{"compound": "ScSeS(001) slab", "space_group": "C2/m, no. 12", "system": "film thickness 10.1 Å", "method": "r²SCAN", "surface energy σ [J m-2]": 0.35}
{"compound": "AlIn₂NAs₂(11-20) slab", "space_group": "P3m1, no. 156", "system": "film thickness 3.9 Å", "method": "PET-MAD-S 1.6 (machine-learned potential)", "surface energy σ [J m-2]": 0.46}
{"compound": "Cu₅Au(100) slab", "space_group": "Cmmm, no. 65", "system": "film thickness 5.5 Å", "method": "r²SCAN", "surface energy σ [J m-2]": 1.61}
{"compound": "ZnNi₈Co₂(100) slab", "space_group": "C2/m, no. 12", "system": "film thickness 18.2 Å", "method": "HSE06", "remark": "doubtful: it includes the strain energy of another functional's geometry", "surface energy σ [J m-2]": 1.67}
{"compound": "In₅Hf₄Mg(101) slab", "space_group": "P4/mmm, no. 123", "system": "film thickness 12.2 Å", "method": "r²SCAN", "surface energy σ [J m-2]": 1.44}
{"compound": "RaS2", "space_group": "C2/c", "system": "(010) surface, 9.6 Å film", "method": "HSE12s", "remark": "doubtful: it includes the strain energy of another functional's geometry", "surface energy σ [J m-2]": 0.55}
{"compound": "La₄Ba(101) slab", "space_group": "I4/mmm, no. 139", "system": "film thickness 3.7 Å", "method": "r²SCAN", "surface energy σ [J m-2]": 0.70}
{"compound": "Zr3As2", "space_group": "Pnma", "system": "(001) surface, 10.1 Å film", "method": "LDA", "remark": "doubtful: it includes the strain energy of another functional's geometry", "surface energy σ [J m-2]": 2.10}